DFT results

compound  symmetry  system  theory  remark  result
clean (010) face of orthorhombic NiSi (Pnma, shortest axis b)  -  Cl atom (in Cl2Ge; bonded to Ge) of reacted GeCl4 (split into Cl3Ge (on Ni and Si) and Cl (on Si)), adsorbed at a surface density of 0.89 × 10¹⁴ per cm²  PBEsol ΔSCF on r²SCAN+rVV10 geometries  not checked against measurements; the thin slab distorts; the surface is metastable, as it has a lower form; other products may be lower; a charge-transfer final state, so the main line may lie higher  core-level Cl 2p3/2 binding-energy shift (relative to Cl bonded to Ge in gaseous GeCl4, after adding the adsorbate-free surface's work function) -3.04 eV
wurtzite CdS  P6_3mc  Na substitutional on Cd (Na(Cd))  r²SCAN+rVV10  -  Bader charge of the Na atom (defect charge +1) 0.84 e; Bader charge of the Na atom (defect charge -1) 0.84 e
third intermediate in the aqueous cleavage of the Si-O bond of SiF3-OB(OH)3⁻ (a cluster model of borosilicate glass) by acid hydrolysis with H3O⁺  -  3 further explicit waters, etchant at 1 mol/L, associative path; at this point: adduct  B3LYP-D4/C-PCM  -  Si-O distance (bond to the leaving group) 1.886 Å
Al self-diffusion along the coherent interface of Al(111) with Ti-terminated TiN(111)  -  commensurate 1:1 interface supercell, rotated 0°, TiN strained -5.6%/-5.6%  PBEsol  the same calculation in r2SCAN missed its lab check; an idealized interface  activation energy including any defect formation (along [-101]) 1.39 eV; activation energy including any defect formation (along [1-21]) 1.39 eV
bare W(110)  -  HfCl4 adsorbed on a full inhibitor layer of 1-hexyne (bound by BuCCH → C6H9* + ½ H2; 5.4 per nm²), less one molecule per cell,, 1.48 nm² cell  r²SCAN+rVV10  not checked against measurements  molecular adsorption energy (negative if bound) -0.40 eV
low-density amorphous InGaZnO4 (4.75 g/cm³)  -  In atom (neighbours O at 2.09, 2.09, 2.14, 2.19 and 2.27 Å; nearest metal Zn at 2.90 Å; 4.08 Å from the defect) at an O vacancy holding one H (charge 0; as H on metal; the missing O was bonded to 2 In and 1 Ga; nearest metals Ga at 1.7 Å, In at 1.9 Å, Ga at 3.3 Å, In at 3.4 Å and Zn at 3.7 Å)  r2SCAN  not checked against measurements; a learned potential made the glass; this method's Ga and In couplings were 30 to 70% too small in two measured radicals; the isotropic part lacks core polarization; this form is never the stable one in HSE06  isotropic ¹¹⁵In hyperfine coupling 246 MHz; principal ¹¹⁵In hyperfine value (smallest in size) 239 MHz; principal ¹¹⁵In hyperfine value (middle in size) 240 MHz; principal ¹¹⁵In hyperfine value (largest in size) 259 MHz
a free-standing (110) film of 3 cation layers cut from polar orthorhombic (Pmn21) HfO2  -  indexed on a 3.4 × 5.1 × 3.8 Å cell, bare  r²SCAN+rVV10  not checked against measurements  surface energy (mean of both faces) 1.66 J/m²; energy relative to the bulk monoclinic (P21/c) phase 912.8 meV per cation; energy of the crystal that it was cut from relative to the bulk monoclinic (P21/c) phase 109.9 meV per cation; magnitude of the difference between its faces' vacuum levels 0.00 eV
hydroxylated (101) surface of α-cristobalite SiO2 with 4.9 single silanol groups nm⁻²  -  etch step (*O)Si(OH)3 + H2O(g) + H2O(g) → *OH + H2O(g) + Si(OH)4(g) (H2O breaking the last Si-O back bond, with a second H2O as the proton's relay; once the site has reacted with 2 H2O), in-plane supercell area: 1.63 nm2  rev-vdW-DF2//r²SCAN+rVV10  r2SCAN+rVV10 missed its lab check on barriers; a higher saddle may lie on the way; the saddle covers only a later part of the step  activation barrier (from the adsorbed state) 2.37 eV; transition-state energy (relative to the separated reactants) 0.94 eV
(100)-oriented HfF4 surface  -  reaction Hf* + 4 F* → Hf vacancy + HfF4(g) at a top Hf atom (originally bonded to 6 F), in-plane supercell area: 1.52 nm2  ωB97M-V//r²SCAN+rVV10  not checked against measurements  desorption energy of the etch product 3.69 eV
rhombohedral BaO3Ti  -  Al interstitial defect (Al(i))  HSE06  a lower state may be missing; the host's gap is unsure; this method missed its lab check  transition level above valence band (+3/+2) 3.38 eV; transition level below conduction band (+3/+2) 0.91 eV
gas-phase dissociation YH(OEt)2 → Y(OEt)2 + H  -  -  B2GP-PLYP-D3(BJ)//ωB97X-D3(BJ)  not checked against measurements  bond dissociation energy at 0 K 2.79 eV
a-In–Ga–Zn–O with cation ratio In:Ga:Zn = 3:1:1  -  Ga atom (with a share of the trapped electrons; neighbours O at 1.92, 1.93 and 1.99 Å; nearest metal In at 2.96 Å; 1.58 Å from the defect) at an O vacancy (charge 0; the missing O was bonded to 2 In and 1 Ga; nearest metals Ga at 1.6 Å, In at 1.9 Å, In at 2.6 Å, In at 3.5 Å and In at 3.7 Å)  r²SCAN ΔSCF  not checked against measurements; a learned potential made the glass; it may ionize in a larger cell  core-level Ga 2p binding-energy shift (relative to its element's mean in the defect-free film) -0.43 eV
a-In–Ga–Zn–O with cation ratio In:Ga:Zn = 1:1:4  -  Zn atom (neighbours O at 1.86, 1.96 and 2.13 Å; H at 1.67 Å; nearest metal Ga at 2.68 Å; 1.67 Å from the defect) at interstitial H (charge 0; as H on metal; nearest metals Zn at 1.7 Å, Zn at 1.7 Å, Zn at 3.3 Å, Ga at 3.4 Å and In at 3.5 Å)  HSE06 on r²SCAN geometries  a learned potential made the glass; the structure isn't a minimum in HSE06; the isotropic part lacks core polarization; this form is never the stable one in HSE06  isotropic ⁶⁷Zn hyperfine coupling -14.7 MHz; principal ⁶⁷Zn hyperfine value (smallest in size) 5.4 MHz; principal ⁶⁷Zn hyperfine value (middle in size) -20.1 MHz; principal ⁶⁷Zn hyperfine value (largest in size) -29.3 MHz
hcp Ru asymmetric 86° GB (8 -9 1 5)/(4 -3 -1 -15) with interstitial C  -  84 sites prescreened with a machine-learned potential, this one at rank 35 from the most stable, 0.97 solute atoms per square nanometre  r2SCAN  not checked against measurements  segregation energy from its most stable site in bulk Ru (negative if bound) -0.59 eV
inward diffusion of C at the stepped Ir(211) surface  -  1.4 C atoms/nm², from its most stable site up to 2.15 Å deep to that 2.15 to 4.3 Å deep  BEEF-vdW on rescaled rev-vdW-DF2 geometries  -  overall barrier (without zero-point energy) 2.51 eV
Cl atom elimination from MgHCl upon gas-phase electron capture to leave the MgH⁻ anion  -  -  B2GP-PLYP-D3(BJ)//ωB97X-D3(BJ)  not checked against measurements  thermochemical threshold energy at 0 K 4.12 eV
Si(100)-(2×1) with two Cl atoms per dimer, one at each end  -  surface Si atom (bonded to 3 Si, and to C of the adsorbate; 1.9 Å below the adsorbate-free surface's top heavy atom) beside reacted HfCp2Me2 (split into C11H13ClHf (with Cl from the slab, with no bond to the surface) and CH3 (on Si)), adsorbed at a surface density of 0.85 × 10¹⁴ per cm²  r²SCAN on r²SCAN+rVV10 geometries  other products may be lower  Bader charge of Si (ground state) 0.92 e; Bader charge of Si (with the core hole, counting its charge) -0.63 e
a-In–Ga–Zn–O with cation ratio In:Ga:Zn = 10:1:1  -  O atom (bonded to 2 In and 1 Zn; 3.22 Å from the defect) at an O vacancy (charge +2; the missing O was bonded to 3 In; nearest metals In at 2.3 Å, In at 2.5 Å, In at 3.0 Å, In at 3.2 Å and In at 3.5 Å)  HSE06 on r²SCAN geometries  such values missed their lab check; a learned potential made the glass  quadrupole coupling C_Q of ¹⁷O 4.75 MHz
amorphous Al2O3 surface bearing 7.2 OH groups per nm²  -  reaction O-H* + MoO2Cl2 → O-MoO2Cl* + HCl at a full inhibitor layer of 1,3-diisopropylimidazol-2-ylidene (bound by IiPr → IiPr*; 0.9 per nm²), 1.11 nm² surface unit cell, gas-phase pressure of 10 Pa  transition-state theory on rev-vdW-DF2//r²SCAN+rVV10  not checked against measurements; one patch of a glass that a learned potential made; the slab has a lower form; with estimated vibrations  Arrhenius activation energy of the reaction from the adsorbed state (400 °C) 0.69 eV; log10 of the rate constant of the reaction from the adsorbed state in s⁻¹ (400 °C) 8.0; log10 of the reverse rate constant in s⁻¹ (400 °C) 7.5; Arrhenius activation energy of desorption of the gaseous product (400 °C) 0.62 eV; log10 of the rate constant of desorption of the gaseous product in s⁻¹ (400 °C) 10.6; log10 of the reaction probability per collision (400 °C) 0.0
gas-phase dissociative electron attachment e⁻ + GeCl3(dmae) → GeCl2(dmae) + Cl⁻  -  dmae: 2-dimethylaminoethoxo  PBE0-D3(BJ)//ωB97X-D3(BJ)  not checked against measurements  thermochemical threshold energy at 0 K -0.03 eV
solution-phase binding step Cl⁻ + [ZrCl5(H2O)]⁻ ⇄ [ZrCl6]²⁻ + H2O (solvent: water)  -  -  ωB97M-V/SMD//B3LYP-D4 with 12 explicit outer waters  this method missed its lab check; the method's mean absolute error on like measurements is 1.8 log units  log10 of the binding constant at 25 °C -5.7; standard Gibbs energy of reaction at 25 °C 32.7 kJ/mol
Ag single atom on pristine InSe monolayer, free-standing  -  -  RPBE on r²SCAN+rVV10 geometries  the same calculation in r2SCAN+rVV10 missed its lab check; may not be converged  binding energy (at its deepest site, against the free atom, positive if bound) 0.25 eV; energy relative to the free atom (at the transition state for passing through) 0.95 eV
As substituting for Si at the coincidence interface of C54 TiSi2(001) with Si-terminated 3C-SiC(111)  -  most stable site, one solute atom per 0.59 nm², matched at 3:7 surface cells, rotated by 10.7°, SiC strained by 1.6% and 1%, with a the shortest axis and c the longest  r2SCAN  an idealized interface, with no sites tried inside the SiC  shortest As-Si distance from the solute 2.43 Å; shortest As-Ti distance from the solute 2.55 Å; shortest As-C distance from the solute 3.10 Å; Bader charge of the As solute -1.09 e; Hirshfeld magnetic moment of the As solute 0.00 μB; Voronoi volume of the As solute 15.6 Å³
gas-phase dissociation V(OiPr)⁻ → V + OiPr⁻  -  -  ωB97M-V//ωB97X-D3(BJ)  not checked against measurements; a ground state's spin is unsure  dissociation energy at 0 K 2.85 eV